Calculations on CaH2F4 (Fddd) with r2SCAN meta-GGA yield a theoretical band gap of 8.64 eV.
With r2SCAN+rVV10, we obtain for orthorhombic Ga2AlP3 (C222, orthorhombic) a theoretical band gap of 1.85 eV.
With HSE06 hybrid DFT, we obtain for a rhombohedral MnNiF6(11-20) slab (R-3, rhombohedral) (slab thickness = 9.9 Å) a theoretical band gap of 0.46 eV.
Calculations on a slab model of the (100) surface of CaCuAl (about 14 Å thick, orientation given in the ordered crystal's axes, with silver in place of the outermost copper) with HSE06 hybrid DFT yield a theoretical band gap of 0.00 eV.
Calculations on an atomically thin sheet of monoclinic AsSBr (P2_1/m, monoclinic) (N = 2 layers) with HISS yield a theoretical band gap of 2.34 eV. In experiments on bulk AsSBr (phase not stated), the optical gap is 2.67 eV (absorption edge).
With BEEF-vdW, we obtain for monoclinic Zr2VTe4 (C2/m, monoclinic) a theoretical band gap of 0.00 eV.
With HSE06 hybrid DFT, we obtain for a monoclinic ordered Mg0.5Cd0.25Zn0.25O(010) slab (Cm, monoclinic) (slab thickness = 6.7 Å) a theoretical band gap of 3.25 eV.
Calculations on a tetragonal ScZr4Ru5(110) slab (P4/mmm, tetragonal) (slab thickness = 9.1 Å) with HSE06 hybrid DFT yield a theoretical band gap of 0.00 eV.